formula & space group & case & theory & remark & substitution energy [eV] \\
\hline
chalcopyrite AgGaS$_2$ & - & Lu incorporated on the Ag sublattice, substituted fraction x = 1/10 & r2SCAN & - & -0.3 \\
InGaSb2 & Pmc21 & Pb substituting for In, 1 in 8 & HSE06 & doubtful: it includes the strain energy of another functional's geometry & 1.3 \\
SnGe$_5$SeTe$_5$ & No. 6 & Bi incorporated on the Sn sublattice, substituted fraction x = 1/4 & LDA & doubtful: it includes the strain energy of another functional's geometry & 0.7 \\
TiN & - & Al incorporated on the Ti sublattice, substituted fraction x = 1/16 & PET-OMAD-S (machine-learned potential) & - & 1.7 \\
BeCu$_2$SiTe$_4$ & No. 121 & Mn incorporated on the Cu sublattice, substituted fraction x = 1/8 & r2SCAN & - & 0.1 \\
cubic KTaO$_3$ & - & S incorporated on the O sublattice, substituted fraction x = 1/24 & MACE-MPA-0 (machine-learned potential) & - & 4.5 \\
Au$_2$Sn$_2$Sb & No. 36 & Pb incorporated on the Sn sublattice (next to 3 Au and 1 Sb), substituted fraction x = 1/12 & OFR2 & doubtful: it includes the strain energy of another functional's geometry & 0.1 \\
Ca2Ir3PtSi4 & C222 & Ga substituting for Si (site 2 of 3), 1 in 12 & r2SCAN & - & 0.4 \\